DFT results

Crystal  Space group  System  Functional  m_e* [m_e]
wurtz-stannite Li2CdSnS4  -  (010) in-plane biaxial strain of +3%, no out-of-plane cell relaxation  GGA-PBE  0.27
ordered Mg0.5Cd0.5Ga2O4  F-43m  -  rSCAN  0.25
ordered AlSe0.75S0.25  P3m1  -  PBE+rVV10L  0.48
ordered Sn0.5Ge1.5SiN4  Pm  [100] axis strained uniaxially by -0.75%  GGA-PBE  0.29
ordered Sc0.75Al0.25N  P-43m  [110] axis strained uniaxially by +1.5%  r²SCAN  0.48
Na3ClI2  P-3m1  -  PBE+D3  0.33
Li2BiNbO6  R3  -  PBE+U  0.77
matlockite (PbFCl)  -  -  r²SCAN  0.44
SnHfN2  Ima2  -  GLLB-SC  0.53
GaAlN2  Cm  -0.5% uniaxial strain along [010]  DFT-LDA  0.26
PbSnP2  R3m  -  PBE+D3(BJ)  0.39
ordered Sc0.5In0.5N  P3m1  -  r²SCAN  0.61